Calculated properties

Task: estimate the rev-vdW-DF2 result for a bilayer of PtSSe (S-Pt-Se from the bottom) on ZrS2 sliding from AbC AcB to AbC BaC stacking (sites lettered from the bottom, anions in capitals, strained to a common lattice) (remark: not checked against measurements).
Answer: lattice constant 3.643 Å, change in the electrostatic potential step (vacuum above minus below) -143.8 mV and switchable 2D polarization (half the magnitude of the change in the vertical dipole per area) 0.637 pC/m